Calculated properties

r²SCAN predicts that trigonal Fe2Co3Si (#164) has a V/N of 11 Å³ per atom.

r²SCAN predicts that H_i in cubic HoCu4Cd (#216) (remark: 4f moments left out) has a binding energy (BE) of one additional H atom of -0.30 eV, a partial atomic volume of a single added H atom of 3.7 Å^3 and a net cell magnetic moment change ΔM for one added H atom of 0.00 μ_B.

r²SCAN predicts that tetragonal CoCu3Al4 (#123) has an average energy of a set of vacancies of -0.05 eV.

r²SCAN gives the (103) surface of orthorhombic SrPt5Si2 (#71) a vacuum work function of 4.3 eV.

r²SCAN gives monoclinic ordered CuAlSe0.5S1.5 (#5) (remark: no self-trapped carrier was found) a STH binding energy of 0.00 eV.

r2SCAN+rVV10 gives a neutral N vacancy in Sr4SnN4 (P-1) (remark: unsure) a change in net spin moment caused by a single vacancy of 0.00 μ_B.

the study of a defect (r2SCAN+rVV10, against HSE06's band edges) gives C_As in luzonite-type In0.75Ga0.25As (#215) an E_form (mid-gap Fermi level, growth conditions favoring the defect) of 2.39 eV.

r²SCAN predicts that the (10-2) surface of monoclinic Tm2S3 (#11) has a surface formation energy of 0.8 J m-2.

HSE06, as a correction to r2SCAN+rVV10 gives the (001) surface of tetragonal CdIn2Se4 (#121) (remark: about 0.7 eV more on a face of like energy) an IP (HSE06, most stable facet) of 5.98 eV and an EA (HSE06) of 4.32 eV.

RPBE predicts that the (112) surface of orthorhombic UMoSi (#62) has a H adsorption energy (RPBE) of -0.82 eV.

r²SCAN predicts that the (101) surface of α-Cd3P2 (P42/nmc) (remark: on (101), C next to Cd, H to Cd and P) has a CH4 dissociation barrier relative to the adsorbed molecule at the r2SCAN level of 1.62 eV, an activation barrier E_a for dissociative adsorption of CH4(g) calculated with the r2SCAN functional of 1.53 eV and a r2SCAN transition-state energy for CH4 dissociation of 1.53 eV.

r²SCAN gives monoclinic TiTa3Nb6 (#11) an E_f of 0.0 eV/atom.